Calculated properties

AuCd₂Na₃O₆ [C2/m, monoclinic]
functional: r²SCAN shifted to the HSE06 gap
refractive index along c* at a wavelength of 589 nm: 2.18
n (E ∥ a, λ = 589 nm): 2.33
RI at 589 nm (along b): 2.35

Ga₂Mg₃Cl₈ [C2/m, monoclinic]
functional: HSE06
computed bandgap energy: 4.93 eV

TcK₂I₂Cl₄ [C2/m, monoclinic]
functional: r²SCAN+rVV10
magnetic moment: 0.00 μB/atom

Sn₄Rh₂Sr [Pnma, orthorhombic]
functional: r²SCAN
DOS at the Fermi level (SOC included): 0.31 per eV per atom

TcUCr₂O₈ [Cmmm, orthorhombic]
functional: r²SCAN+U
electron DOS effective mass: 6.3 m_0
conduction band effective density of states Nc at 300 K: 4e+20 cm⁻³
E(next same-spin CB) − E(lowest CB): 0.03 eV
effective mass of holes: 0.60 m_0
valence-band density-of-states effective mass: 1.7 m_0
effective valence band density of states (300 K): 5.5e+19 cm⁻³

In2Ga2Sn [C2/m]
functional: r²SCAN
450 nm reflectance: 85 %
550 nm reflectance: 87 %
633 nm reflectance: 87 %
650 nm reflectance: 86 %

C₁₀H₁₈CuN₂O₈ [P2₁/c, monoclinic]
functional: HSE06
computed smallest valence-to-conduction band separation at the same k-point: 3.49 eV

MgAgIn [P-62m]
functional: r²SCAN
Ag 4d partial density of states at the Fermi level per eV per Ag atom: 0.040
In 5s partial density of states at the Fermi level per eV per In atom: 0.11
In 5p partial density of states at the Fermi level per eV per In atom: 0.43

SnGaPdIrSr [P4/nmm, tetragonal]
functional: r²SCAN
bare plasma frequency ωpl: 4.28 eV
RMS Fermi velocity: 5.40 ×10⁵ m/s
bulk resistivity × electron mean free path: 15.7 ×10⁻¹⁶ Ω m²
plasma frequency along the direction where it is lowest: 3.57 eV
largest principal plasma frequency: 4.60 eV
resistivity × MFP along the best axis: 13.3 ×10⁻¹⁶ Ω m²

NiHCl₄ [P1̄, triclinic]
functional: HSE06
maximum magnitude of the atomic-sphere moment μ(Ni): 1.67 μB
maximum magnitude of the atomic-sphere moment μ(Cl): 0.10 μB

TlNa₂K₃Br₆ [C2/m, monoclinic]
functional: r²SCAN+rVV10
VB1–VB2 splitting: 0.83 eV

InPdNiSc [F4̄3m, cubic]
functional: r²SCAN
incompressibility: 132 GPa